Simulation summary

crystal  system  functional  remark  preferred charge state for a Fermi level at the Si valence-band edge [e]  stable charge state at the Si CBM [e]
interstitial H near the interface of HfO2/SiO2 on Si(110)  0.6 Å into the Si from interface 1, the upper (110) face of Si against SiO2, bonded to 1 Si at charge +1, bonded to 1 Si at charge -1  HSE  one site in one model; shallow levels aren't counted; its depth differs with its charge  1  -1
V_Si(H)_3 defect near the interface of a SiO₂ overlayer on Si(001), model 2  Si side of interface 1, d = 2.7 Å  HSE  one site in one model; shallow levels aren't counted; includes a wider rearrangement of the stack  1  0.00